Calculated properties

Formula  System  Functional  Remark  Result
interstitial H near the interface of pseudomorphic Si on Si0.75Ge0.25(001)  4.1 Å into the Si0.75Ge0.25 from interface 1, bonded to 2 Si at charge +1, bonded to 1 Si at charge -1  HSE06 hybrid DFT  one site in one model; this method missed its lab check  +1/-1 CTL relative to the Si0.75Ge0.25 VBM 0.53 eV; EC − Et (+1/-1, Si0.75Ge0.25) 0.48 eV; Fermi energy relative to the Si VBM at which charge states +1 and -1 are equally stable 0.69 eV; Ec − E(+1/-1), Si 0.29 eV
H-decorated S_Si near the interface of a HfO2/SiO2 stack on Si0.75Ge0.25(001) strained to the Si lattice  2.5 Å into the Si0.75Ge0.25 from interface 1, the upper (001) face of Si0.75Ge0.25 against SiO2  HSE06 hybrid DFT  one site in one model; includes a wider rearrangement of the stack; this method missed its lab check  0/-1 CTL relative to the Si0.75Ge0.25 VBM 0.88 eV